Computed values

With ωB97M-V with measured sublimation enthalpies and rev-vdW-DF2's formation energy of the solid, we obtain for the reaction Ti(CH3)2Cp2(g) + 16 SiH2I2(g) → TiSi2(s) + 2 SiI4(g) + 12 SiI2(g) + 12 CH4(g) (remark: this method missed its lab check) a reaction enthalpy at 298 K of 4.39 eV.
Calculations on the reaction NiCp(NO)(g) + 2 SiH4(g) → NiSi2(s) + 1/2 CpH(g) + 5/4 C2H4(g) + NH3(g) + H2O(g) with ωB97M-V with measured sublimation enthalpies and rev-vdW-DF2's formation energy of the solid (remark: this method missed its lab check) yield a reaction enthalpy at 298 K of -5.97 eV.
With CCSD(T) with measured sublimation enthalpies, we obtain for the reaction Ru(tmm)(CO)3(g) + 4 H2O(g) → Ru(s) + 7 CO(g) + 7 H2(g) (tmm: trimethylenemethane) a reaction enthalpy at 298 K of 6.04 eV.
With ωB97M(2) with measured sublimation enthalpies, we obtain for the reaction W(CH3)6(g) + 3/4 (CH3)3CNH2(g) → W(s) + 3 CH3CH2CH3(g) + 3/4 NH3(g) (remark: the same calculation in ωB97M-V missed its lab check) a reaction enthalpy at 298 K of -5.16 eV.
With ωB97M-V with measured sublimation enthalpies, we obtain for the reaction Pt(CH3)2(CO)2(g) + 2 (CH3)2NNH2(g) → Pt(s) + 2 CH3NCH2(g) + 2 HCN(g) + 2 CO(g) + 5 H2(g) (remark: this method missed its lab check) a reaction enthalpy at 298 K of 2.91 eV.
Calculations on the reaction 2 [AlCl3]2(g) + 1/2 [ScCl3]2(g) + 6 H2(g) → Al3Sc(s) + AlCl3(g) + 12 HCl(g) with CCSD(T) with measured sublimation enthalpies and rev-vdW-DF2's formation energy of the solid yield a reaction enthalpy at 298 K of 15.53 eV.
Calculations on the reaction Ni(CH2CHCH2)2(g) + 3 Al(CH3)3(g) → NiAl(s) + 2 Al(CH2CHCH2)(CH3)2(g) + 5/4 C2H4(g) + 5/2 CH4(g) with ωB97M-V with measured sublimation enthalpies and rev-vdW-DF2's formation energy of the solid (remark: this method missed its lab check) yield a reaction enthalpy at 298 K of -2.86 eV.
Calculations on the reaction Co(iPr-amd)2(g) + 9/5 SiH(CH3)3(g) → Co(s) + 9/5 Si(CH3)3(N(C(CH3)(NCH(CH3)2))(CH(CH3)2))(g) + 2/5 HCN(g) + 6/5 CH4(g) (iPr-amd: N,N'-diisopropylacetamidinate) with ωB97M-V with measured sublimation enthalpies (remark: this method missed its lab check) yield a reaction enthalpy at 298 K of -1.85 eV.
With ωB97M(2) with measured sublimation enthalpies, we obtain for the reaction Rh(hfac)(CO)2(g) + 2 HCOOH(g) → Rh(s) + CF3CHO(g) + 7 CO(g) + 1/2 H2(g) + 3 HF(g) (hfac: hexafluoroacetylacetonate) (remark: the same calculation in ωB97M-V missed its lab check) a reaction enthalpy at 298 K of 3.00 eV.
Calculations on the reaction ScCp2Cl(g) + 5/14 Si3H8(g) → ScSi(s) + 2 CpH(g) + 1/14 SiCl2(g) + 6/7 HCl(g) with ωB97M-V with measured sublimation enthalpies and rev-vdW-DF2's formation energy of the solid (remark: this method missed its lab check) yield a reaction enthalpy at 298 K of 2.34 eV.